Simulation summary

Formula; Space group; Case; Theory; Remark; Result
HfZrO4; Pc; N on O's site next to Si on Hf's site, polar orthorhombic phase, Hf and Zr in alternate (001) planes, charge +3, on the O site with 2 Hf at 2.04 to 2.13 Å and 1 Zr at 2.17 Å; DFT (r2SCAN); such values missed their lab check; "O 1s XPS binding energy shift from the pristine host (initial-state approximation, one atom 1.9 Å away from the defect center) 2.11 eV; O 1s XPS binding energy shift from the pristine host (initial-state approximation, one atom 2.0 Å away from the defect center) 2.04 eV; O 1s XPS binding energy shift from the pristine host (initial-state approximation, one atom 2.2 Å away from the defect center) 0.73 eV; O 1s XPS binding energy shift from the pristine host (initial-state approximation, one atom 2.4 Å away from the defect center) 0.77 eV; O 1s XPS binding energy shift from the pristine host (initial-state approximation, one atom 2.5 Å away from the defect center) 0.82 eV; O 1s XPS binding energy shift from the pristine host (initial-state approximation, one atom 2.8 Å away from the defect center) 0.78 eV"
hydrogenated amorphous silicon carbonitride (SiCN:H) with 21% H (modelled as Si46N32C26H28); -; reaction Si-H + HBr → Si-Br + H2 of one molecule with one Si-H bond, at one 1.5 Å bond picked as typical, with the attacked Si bonded to H at 1.50, C at 1.78, C at 1.82 and C at 1.97 Å, and the leaving H to 1 Si; rev-vdW-DF2 on r²SCAN+rVV10 geometries; "barely checked against measurements; the glass is a bond-switching model; other bonds change too; this glass's gap and easiest reactions may be those of defects; probably about 0.2 eV too low, to judge by coupled cluster on molecules"; "transition-state energy relative to the gas-phase molecule and pristine glass 0.52 eV; transition-state energy above the molecule's lowest state beside the bond 1.06 eV"
a-InGaZnO (In:Ga:Zn = 5:1:6); -; O atom (bonded to 1 In, 1 Ga and 2 Zn at 1.83 to 2.35 Å), defect-free quenched configuration #5; DFT (r2SCAN); "such values missed their lab check; a learned potential made the glass"; "NQCC C_Q for ¹⁷O -3.07 MHz; EFG asymmetry parameter η 0.76"
magnesium aluminum oxide spinel; -; potassium at an interstitial site (K_i); r²SCAN with HSE06 band edges; a lower state may be missing; "max. stable charge state q 1 e; q_min (lowest stable charge state) 0.00 e"
bare wurtzite ZnO(10-10); -; reaction H2 → H* + H* (dissociative adsorption), 1.34 nm² cell; RPBE//r²SCAN+rVV10; "not checked against measurements; a product with both H on O may be much lower"; reaction energy relative to the separated reactants -0.22 eV
SiH3N(CH3)2 on PF3-precovered (2.9 nm⁻²) Ni-terminated δ-Ni2Si(100), b<a<c; -; supercell area of 1.05 nm²; optB88-vdW//rev-vdW-DF2; "the same calculation in rev-vdW-DF2 missed its lab check on clean surfaces; the layer rearranges into a higher form than its reference, and a lower one may exist; an adsorbed state may be short-lived; it may split as it lands"; "ΔE_ads (negative for stable adsorption) -2.01 eV; E_ads − E_ads(clean surface), positive if weaker 0.15 eV"
the aqueous cleavage of the Mo-O bond of MoO2(OH)-OMoO2OH (a cluster model of MoO3) by HF2⁻; -; 6 further explicit waters, etchant at 1 mol/L, an alternative to the lowest path found, a path on which the metal first binds the new group; PBE0-D3(BJ)/SMD//B3LYP-D4; "this method missed its lab check; the metal has fewer neighbors than in many solids, so may react far more easily than its film; the metal may hold too few waters; ωB97M-V's barriers on metals are below measured ones; forms with a further bridge, which can be much lower, were left out"; free energy of activation ΔG_act (25 °C, max. rise from reactants or any prior minimum) 31.9 kJ mol⁻¹
the aqueous cleavage of the Si-H bond of Si(SiH3)3-H (a cluster model of silicon) by HF; -; 4 further explicit waters, etchant at 1 mol/L, associative path; DLPNO-CCSD(T)/CBS//B3LYP-D4 plus ωB97M-V/SMD solvation; this method missed its lab check; "free energy of activation ΔG_act (25 °C, max. rise from reactants or any prior minimum) 106.6 kJ mol⁻¹; log10 of the Eyring rate constant per bond (s⁻¹) at 25 °C and 1 M etchant -5.9"
H at an interstitial site near the interface between (0001)-oriented 4H-SiC and its Al2O3 overlayer; -; interface 2 of Al2O3 on C-face 4H-SiC (000-1), 5.1 Å into the 4H-SiC, coordinated by 1 C and 1 Si in charge state +1 and by 3 Si in charge state -1; TASK; "one site in one model; shallow levels aren't counted"; "favored charge state with the Fermi energy at the 4H-SiC VBM 1 e; defect charge state with the Fermi level at the conduction band edge of 4H-SiC -1 e"
alpha-AlF3(11-20); -; reaction AlBr2* + F* + HBr(g) → AlBr3* + HF(g) at a top Al atom (originally bonded to 5 F), 1.39 nm² supercell; RPBE//r²SCAN+rVV10; "not checked against measurements; a state may be metastable"; energy change on ligand uptake 0.76 eV
4H-silicon carbide; P63mc, #186; iridium atom occupying a silicon lattice site (IrSi), 4H polytype, charge +1, on the Si site with 4 C at 1.88 to 1.89 Å, atom: Si with 4 C at 1.87 to 1.90 Å, 3.1 Å from the defect; PBEsol ΔSCF on r²SCAN geometries; "such values missed their lab check; the frozen core may make Si's shifts 10 to 20% too large"; "Si 2p binding energy shift with respect to the corresponding site in the pristine bulk 0.32 eV; Si 2p core-level shift with respect to the site-averaged pristine bulk value 0.29 eV"
Ga vacancy near the GaN(0001)/Al2SiO5 interface; -; d = 6.1 Å from interface 1 into GaN, (0001) Ga-face of GaN abutting Al2SiO5, NN: 4 N; hybrid DFT (HSE06); "one site in one model; the defect moves or rebonds away from this site; this method missed its lab check"; isotropic N-14 hyperfine coupling constant of the atom with the largest spin density, charge state +2 54.6 MHz
W (tungsten); Pm-3n, #223; vacancy-mediated hafnium diffusion, on the W sublattice, in a pair with one W vacancy; RPBE on r²SCAN geometries; the same calculation in r2SCAN missed its lab check on differences between solutes; "activation energy of diffusion with equilibrium vacancies 6.43 eV; activation energy of diffusion at a fixed vacancy concentration 2.96 eV"
extra Zn atom in borophosphosilicate glass with 3 B and 2 P per 14 Si; -; charge: 0, configurational average over supercells; DFT (r2SCAN); the glass is a bond-switching model; "Bader charge on the zinc (Zn) atom at the migration transition state 1.18 e; total magnetization at the diffusion saddle point 0.0 Bohr magnetons; NN distance of Zn (migration transition state, TS) 1.86 angstrom; transition-state strain energy of the glass matrix for migration 6.71 eV"
ZnTe; F-43m; interstitial H at the Te core of the 30° Shockley partial, Burgers vector 1/6⟨112⟩, line along ⟨110⟩, glide plane (111), lowest core structure found, one defect per 17.3 Å of line; HSE06 on r²SCAN geometries; not checked against measurements; "ground-state charge of the core-segregated defect with EF at the middle of the band gap 1 e; equilibrium charge state q in the bulk for EF = E_VBM + Eg/2 1 e; Fermi level above the bulk VBM at which the defect in the bulk changes between charge states +1 and -1 1.14 eV"
W/o-Hf0.5Zr0.5O2/W stack in short circuit ((001)-oriented Pca2_1 film, (110)-oriented metal); -; 8 cation layers thick, ordered cation sublattice, bcc W matched to the film's in-plane cell, single-domain model with abrupt interfaces, polarization taken relative to cubic fluorite, Pt-substituted first electrode plane at the top interface, polarization pointing away from that interface; RPBE on r²SCAN+rVV10 geometries; "the same calculation in HSE06 missed its lab check; an electrode reconstructed"; "electron barrier height for polarization directed away from the interface 2.02 eV; electron barrier height for polarization directed toward the interface 1.85 eV; depth of the valence-band maximum below the electrode Fermi level (P away from the interface) 2.11 eV; hole Schottky barrier height with polarization pointing toward the interface 2.28 eV"
beta-silicon nitride; -; complex formed by a carbon atom occupying a silicon lattice site and a titanium atom occupying a silicon lattice site (CSi–TiSi), most favourable atomic arrangement for each defect charge; hybrid DFT (HSE06); "the supercell may bias an open shell's anisotropy; not checked against measurements"; "change in defect formation energy at -1.5% volumetric strain under hydrostatic deformation, charge state +1, Fermi level at the VBM 43 meV; change in defect formation energy at +1.5% volumetric strain under hydrostatic deformation, charge state +1, Fermi level at the VBM -53 meV; change in defect formation energy at -2% biaxial strain in the (001) plane for charge state +1, with the Fermi level at the VBM 208 meV; change in defect formation energy at +2% biaxial strain in the (001) plane for charge state +1, with the Fermi level at the VBM -392 meV; change in defect formation energy at -1% strain under uniaxial stress along [100] for charge state +1, most favorable orientation, Fermi level at the VBM -88 meV; change in defect formation energy at +1% strain under uniaxial stress along [100] for charge state +1, most favorable orientation, Fermi level at the VBM -155 meV"
step Mo((CH3)3CN)2(N(CH3)2)2* ⟶ Mo(CH3C(CH2)(CH3)N)((CH3)3CN)(N(CH3)2)2* + H* over Mo(321) bearing 5.4 × 10¹⁴ CH3 cm⁻²; -; supercell area of 1.67 nm²; rev-vdW-DF2; "the layer rearranges into a higher form than its reference, and a lower one may exist; the search may have missed a lower arrangement of the layer"; "C-H bond length in the transition state (breaking bond) 1.48 angstrom; imaginary frequency of the transition state (magnitude, rigid slab) 1040 cm^-1; q_ads(TS), net Bader charge -1.86 e; zero-point energy contribution to the forward activation barrier -0.15 eV"
OH-terminated m-ZrO2(-111) (4.5 bridging OH nm⁻²); -; B atom (bonded to 3 F, and to O of the surface) of intact adsorbed BF3, surface coverage 0.75 nm⁻²; HSE06 ΔSCF on r²SCAN+rVV10 geometries; "its lab check passed, but had no case like this; a bond of the surface opens"; BE(B 1s) relative to E_vac of the surface prior to adsorption (single-line experimental calibration) 199.00 eV
H2* → 2 H* on Al/Ni-terminated NiAl(110) with 8.5 CH3 per nm² preadsorbed; -; supercell area of 0.94 nm²; harmonic transition-state theory on r²SCAN+rVV10//rev-vdW-DF2; "the same calculation in rev-vdW-DF2 missed its lab check on clean surfaces' barriers; DFT didn't follow the whole path"; "log10 of the forward rate constant in s⁻¹ at 200 °C 0.6; log10 of the forward rate constant in s⁻¹ at 300 °C 2.3; log10 of the forward rate constant in s⁻¹ at 400 °C 3.4; log10 of the reverse rate constant in s⁻¹ at 300 °C, per site at unit coverages 1.2; log10 of the reactive sticking coefficient at 300 °C, neglecting site blocking by the layer -9.5"
gaseous NbH2; -; name: niobium dihydride; binary-encounter-Bethe (BEB) theory on G0W0 levels//ωB97X-D3(BJ); not checked against measurements; "total electron-impact ionization cross section Q_ion(8 eV) 0.0341 Å²; total electron-impact ionization cross section Q_ion(10 eV) 0.675 Å²; total electron-impact ionization cross section Q_ion(12 eV) 1.73 Å²; total electron-impact ionization cross section Q_ion(15 eV) 3.30 Å²; total electron-impact ionization cross section Q_ion(20 eV) 5.14 Å²; total electron-impact ionization cross section Q_ion(30 eV) 6.94 Å²"
zinc-blende GaAs; F-43m; interstitial W, charge +2, spin 1, about C3v symmetry, nucleus: Ga with 4 As at 2.44 to 2.50 Å, 4.69 Å from the atom with the most spin, mean of 3 alike; PBEsol on HSE06 geometries; -; ∫(ρ↑ − ρ↓) dV over the atom's Voronoi cell 0.002 electrons
C (carbon); Fd-3m, #227; substitutional antimony dopant (SbC), charge 0, spin 1/2, about C3v symmetry, nucleus: C with 3 C at 1.51 Å and 1 Sb at 1.89 Å, 1.89 Å from the atom with the most spin; r²SCAN on HSE06 geometries; the cell is far too small for this state; ∫(ρ↑ − ρ↓) dV over the atom's Voronoi cell 0.012 electrons
rutile GeO2 (P42/mnm) with H on 2.08% of the O sites (1.5×10²¹ cm⁻³); -; periodic array of neutral dopants, at the undoped r2SCAN lattice, no spin-orbit coupling; DFT (r2SCAN); not checked against measurements; Fermi level relative to the conduction band minimum of the undoped host at the same electron concentration with a jellium background 1.288 eV
MoC (molybdenum monocarbide); P-6m2, #187; beryllium atom occupying a carbon lattice site (BeC); DFT (r2SCAN); not checked against measurements; defect formation energy of dissolved Be, carbon chemical potential from diamond, Be from its bulk 3.24 eV
Si (silicon); Fd-3m, #227; substitutional W on the Si site at the interstitial-type Frank partial dislocation, Burgers vector 1/3⟨111⟩, line along ⟨110⟩, fault plane (111), core structure: 5/7 ring, with every atom fourfold, one defect per 15.4 Å of line; HSE06 on r²SCAN geometries; the same calculation in r2SCAN missed its lab check; "binding energy to the dislocation in charge state 0 (positive = attractive) 1.52 eV; binding energy to the dislocation in charge state -1 (positive = attractive) 1.88 eV"
germanium dangling bond with two Ge neighbors and one O neighbor, near the interface between Ge(001) and Al2O3; -; 0.3 Å into the Ge from interface 2, the lower (001) face of Ge against Al2O3, total charge 0, reaction: Ge-H → H in one of that atom's back bonds; DFT (r2SCAN); "one path at one site in one model; the products have a lower arrangement; not checked against measurements"; "back-reaction barrier, Eb,rev 0.28 eV; reaction energy, ΔE 0.69 eV"
wurtzite aluminum nitride; P63mc, #186; complex formed by a beryllium atom occupying an aluminum lattice site and hydrogen at an interstitial site (Be_Al–H_i), most favourable atomic arrangement for each defect charge; DD-r²SCAN; "the pair may not be bound; not checked against measurements"; "(2−/0) CTL above the VBM 4.94 eV; pressure derivative of the (0/-2) level position above the valence-band maximum 3 meV/GPa; pressure dependence of the (0/-2) level depth below EC, d(EC − ET)/dP 41 meV/GPa"
reaction Ti(C6H6)2* → Ti(C6H6)* + C6H6* on Si-terminated C54-TiSi2(111) precovered with 1.7 C6H6 per nm²; -; supercell area of 1.82 nm²; harmonic transition-state theory on r²SCAN+rVV10//rev-vdW-DF2; "the same calculation in rev-vdW-DF2 missed its lab check on clean surfaces' barriers; the path may rise further; any barrier to entering the layer is left out; only an estimate, as no saddle converged; may be too fast, as any rise to the separated fragments isn't counted"; log10 of the reactive sticking coefficient at 300 °C, neglecting site blocking by the layer -0.5
gaseous W(NtBu)2(NMe2)2; -; name: bis(tert-butylimido)bis(dimethylamido)tungsten (BTBMW); binary-encounter-Bethe (BEB) theory on G0W0 levels//ωB97X-D3(BJ); not checked against measurements; "total electron-impact ionization cross section Q_ion(50 eV) 49.9 Å²; total electron-impact ionization cross section Q_ion(70 eV) 52.4 Å²; total electron-impact ionization cross section Q_ion(100 eV) 50.7 Å²; total electron-impact ionization cross section Q_ion(200 eV) 39.9 Å²; total electron-impact ionization cross section Q_ion(500 eV) 23.3 Å²; total electron-impact ionization cross section Q_ion(1000 eV) 14.1 Å²"
InAs (F-43m) with Pb on 1.56% of the In sites (2.8×10²⁰ cm⁻³); -; periodic array of neutral dopants, at the undoped r2SCAN+rVV10 lattice, no spin-orbit coupling; DFT (r2SCAN); "not checked against measurements; its carriers are neither clearly free nor bound"; "host-core-aligned shift of the valence band maximum (VBM) with doping -0.009 eV; Bloch spectral weight of the VB edge 100 %; Pb-projected weight of the valence-band edge 0.3 %; shift of the conduction band minimum on doping, referenced to the host atomic cores -0.083 eV; CBM spectral weight 92 %; Pb character of the CBM 3.1 %"
alpha-aluminium oxide; -; tellurium atom occupying an oxygen lattice site (TeO), total magnetic moment 1 μB for q = +5 and 0 μB for q = +4, metastable configuration at q = +4; hybrid DFT (HSE06); "it has rearranged away from the named sites; an unsure charge correction"; "(4+/5+) CTL above the VBM 1.91 eV; (4+/5+) CTL below the CBM 6.20 eV"